Simulation summary

Within HSE06, Fe3B [I-42m] (remark: doubtful) is found to have a V/N of 10.3 Å^3/atom.

Within r2SCAN, ordered NaIn₀.₅Ga₀.₅Se₂ [Amm2] is found to have a V/N of 28.5 Å^3/atom.

Within SOGGA, CsMoO₆Se [P312] is found to have a V/N of 16.8 Å^3/atom.

AsFeIr [P6̄2m] was studied in LDA, where its V/N equals 13.8 Å^3/atom.